With r2SCAN, we obtain for ScFe5 in F-43m a wavelength (dip in reflectance) of 500 nm and a reflectance (dip in reflectance) of 51 %.
With r2SCAN, we obtain for the yttrium scandium iridium silicide Y3Sc3IrSi2 in P-62m, no. 189 a wavelength (dip in reflectance) of 410 nm and a reflectance (dip in reflectance) of 40 %.
With r2SCAN, we obtain for Ti2Pd3Au4 intermetallic in C2/m, no. 12 a wavelength (dip in reflectance) of 690 nm and a reflectance (dip in reflectance) of 53 %.
Calculations on RhBi3 intermetallic in Pnma, no. 62 with r²SCAN+rVV10 yield a wavelength (dip in reflectance) of 440 nm and a reflectance (dip in reflectance) of 55 %.